Computed values

## GaAl3Sb3As in Pmm2, +0.75% biaxial strain in the (100) plane
revTPSS results
calculated direct band gap: 0.622 eV

## Pd3InC in Pm-3m
DFT (r2SCAN) results
electronic DOS in a window of about ±0.2 eV centered on the Fermi energy: 0.360 states/eV per atom

## Ag2HgGeTe4 in I-4, +1.5% biaxial strain parallel to (001)
SG4 results
softest optical mode frequency at q = 0 (negative if unstable): 18.36 cm-1

## CaMg2H6 in P4/mmm, +0.8% biaxial strain parallel to (110)
DFT (r2SCAN) results
static ε_r: 12.7